DFT results

Compound & Case & Functional & Remark & Result \\
\hline
α-quartz SiO2(0001) with 9.7 geminal silanols per nm² & etch step (*O)SiF3 + H2O(g) → *OH + SiF3(OH)(g) (H2O breaking the last Si-O back bond; once the site has reacted with 1 HF), 1.44 nm² cell & transition-state theory on rev-vdW-DF2//r2SCAN+rVV10 & r2SCAN+rVV10 missed its lab check on barriers & log10 of the rate per vacant site in s⁻¹ for barrier crossing from the gas phase, 1 Torr and 25 °C -13.1; log10 of the rate per vacant site in s⁻¹ for barrier crossing from the gas phase, 1 Torr and 250 °C -7.1; log10 of the rate per vacant site in s⁻¹ for barrier crossing from the gas phase, 1 Torr and 600 °C -3.8; log10 k (k in s⁻¹) at 25 °C, starting from the adsorbed state -6.5; log10 k (k in s⁻¹) at 250 °C, starting from the adsorbed state 1.9; log10 k (k in s⁻¹) at 600 °C, starting from the adsorbed state 6.4 \\
Si(100)-(2×1), with one F on each dimer atom & etch step (*Si)2SnF2 + HF(g) → (*Si)SnF3 + *SiH (HF breaking the Sn-Si back bond; once the site has reacted with 1 F2; Sn in place of the reacting Si atom), 1.18 nm² cell & transition-state theory on RPBE//r2SCAN+rVV10 & r2SCAN+rVV10 missed its lab check on barriers & base-10 logarithm of the reaction rate in s⁻¹ per unoccupied site, starting from the gaseous reactant at 1 Torr and 25 °C -20.9; base-10 logarithm of the reaction rate in s⁻¹ per unoccupied site, starting from the gaseous reactant at 1 Torr and 250 °C -10.7; base-10 logarithm of the reaction rate in s⁻¹ per unoccupied site, starting from the gaseous reactant at 1 Torr and 600 °C -5.1 \\